{"formula": "Pd4CuSn intermetallic", "sg": "C2/m", "case": "(100) surface, 9.0 Å thin film", "xc": "r²SCAN+SOC", "work function Φ [eV]": 4.82}
{"formula": "CsCl-type ErZn", "case": "(110) surface, 5.0 Å thin film", "xc": "DFT (PBEsol)", "work function Φ [eV]": 3.23}
{"formula": "Mn2FeB2", "sg": "P4/mbm", "case": "(101) surface, 7.7 Å film", "xc": "BEEF-vdW", "work function Φ [eV]": 4.49}
{"formula": "AgCu2Al intermetallic", "sg": "P4mm", "case": "(110) surface, 6.5 Å thin film", "xc": "DFT (PBEsol)", "remark": "doubtful: the k-mesh, or the interpolation on it, may be too coarse", "work function Φ [eV]": 4.71}